DFT (r2SCAN) run on Al2KTe4Tl (I-4) finished: formation energy per atom = -0.71 eV per atom
r²SCAN+rVV10 run on Br6CaSn2 (P-31m) finished: total magnetic moment per atom = 0.00 μB per atom